Calculated properties

Formula, Symmetry, Method, Bulk modulus under hydrostatic pressure [GPa]
N2 Si1 Zn1, I-42d, "r2SCAN, under hydrostatic pressure", 217
Co2 O3, R-3c, "r2SCAN+U, under hydrostatic pressure", 276